compound & case & method & quadrupole coupling eQVzz/h of ²⁷Al [MHz] & net spin on the atom (in its Voronoi cell) [electrons] \\
\hline
alpha-Al$_2$O$_3$ & Al-site Fe (FeAl), charge 0, spin 5/2, about C3 symmetry, nucleus: Al with 6 O at 1.86 to 1.97 Å, 2.71 Å from the atom with the most spin & PBEsol on HSE06 geometries & 2.07 & 0.000 \\
2H-AlN & N self-interstitial (N$_{\mathrm{i}}$), charge +2, spin 1/2, about C1 symmetry, nucleus: Al with 4 N at 1.82 to 1.99 Å, 2.54 Å from the atom with the most spin & PBEsol on HSE06 geometries & 19.8 & 0.024 \\